DFT results

r2SCAN gives the (001) surface of CaRh2O4 (space group Pnma) a surface energy of 1.67 J/m2.
r²SCAN+rVV10 gives the (0001) BaCu surface (space group P6_3/mmc) a surface energy of 0.32 J/m2.
r²SCAN+rVV10 gives the (1 0 1) HfRb4S4 surface (space group I-42m) (remark: may be polar) a surface energy of 0.30 J/m2.
r2SCAN predicts that the (01-12) Al3RhZr2 surface (space group R-3m) has a surface energy of 2.01 J/m2.
r2SCAN predicts that the (1 7 0) CuHf2Si4 surface (space group Cmcm) has a surface energy of 1.75 J/m2.
PBEsol gives the (102) surface of Ag2Au3Zn3 (space group P4mm) a surface energy of 1.15 J/m2.
r2SCAN predicts that the (1 1 1) RhSbZr surface (space group F-43m) (remark: may be polar) has a surface energy of 1.87 J/m2.
r2SCAN gives the (10-11) Cu3ScSe3 surface (space group R-3) a surface energy of 0.42 J/m2.
r2SCAN predicts that the (0 1 1) AlFe14V surface (space group Cmmm) has a surface energy of 2.48 J/m2.
r2SCAN gives the (21-30) surface of Sn6SiO8 (space group P63mc) a surface energy of 0.35 J/m2.
r2SCAN gives the (1 0 0) Sc4Te3 surface (space group I-43d) a surface energy of 0.76 J/m2.
r2SCAN predicts that the (4 1 1) AlPb2Zr5 surface (space group I4/mcm) has a surface energy of 1.59 J/m2.
r²SCAN+rVV10 predicts that the (2 1 1) MgNa2Te2 surface (space group Ibam) has a surface energy of 0.38 J/m2.
r²SCAN+D4 predicts that the (0001) surface of Sb2Te2S (space group R-3m) has a surface energy of 0.13 J/m2.
r2SCAN gives the (112) surface of Pb4SnS5 (space group I4/mmm) a surface energy of 0.21 J/m2.
r2SCAN gives the (0001) MnPt2Se6 surface (space group P-31m) a surface energy of 0.04 J/m2.
r2SCAN gives the (1 5 1) B3FeMn surface (space group Cmcm) a surface energy of 2.10 J/m2.
r2SCAN predicts that the (101) surface of LuCuAsO (space group P4/nmm) has a surface energy of 0.92 J/m2.
PBEsol predicts that the (0 1 0) AlIn2N3 surface (space group Cmc2_1) has a surface energy of 1.64 J/m2.
r²SCAN+D4 gives the (0 0 1) Te2Zr3 surface (space group I4/mmm) a surface energy of 0.16 J/m2.
r2SCAN predicts that the (1 1 4) La2N3Ni surface (space group Immm) has a surface energy of 0.94 J/m2.
r2SCAN gives the (1 1 0) zinc orthotitanate surface (space group P4_322) a surface energy of 1.07 J/m2.
r²SCAN+rVV10 gives the (103) surface of Ta2Sn (space group I4/mmm) a surface energy of 2.15 J/m2.
r²SCAN+U predicts that the (0 1 0) Bi2FeNaO6 surface (space group P2_1) (remark: may be polar) has a surface energy of 0.87 J/m2.
r2SCAN predicts that the (1 0 0) Bi2CaSe4 surface (space group Pnma) has a surface energy of 0.23 J/m2.
r2SCAN predicts that the (0 4 1) Al4Mo surface (space group Cm) has a surface energy of 1.61 J/m2.
r2SCAN predicts that the (0 1 1) double perovskite La2NiO6Pt surface (remark: may be polar) has a surface energy of 1.72 J/m2.
Experiment gives V (bcc, Im-3m) a mean surface energy of 2.5 J/m². r2SCAN predicts that the (1 1 0) bcc vanadium surface has a surface energy of 2.65 J/m2.
r²SCAN+rVV10 predicts that the (11-23) surface of In4SnSe8 (space group R3m) has a surface energy of 0.37 J/m2.
r2SCAN gives the (0 0 1) chalcopyrite cadmium tin phosphide surface (space group I-42d) (remark: may be polar) a surface energy of 0.80 J/m2.
r²SCAN+rVV10 gives the (1 1 -1) Cd5Na7 surface (space group C2/m) (remark: perhaps lowered by a distortion) a surface energy of 0.46 J/m2.
r2SCAN predicts that the (1 1 1) cubic Laves phase Co2Y surface (space group Fd-3m) has a surface energy of 1.37 J/m2.